a C dangling bond (backed by three Si) near the interface of SiO2 on the polar faces of 4H-SiC (model 3), 0.7 Å into the 4H-SiC from interface 2, the C face, (000-1), of 4H-SiC against SiO2, total charge +1, reaction: C-H → bare C + H in a nearby bond by HSE06 (remark: one path at one site in one model; the bonds that change differ from those named; the products have a lower arrangement; this method missed its lab check) → energy of the final state relative to the neutral passivated site alone and a hole at the valence edge of 4H-SiC 2.45 eV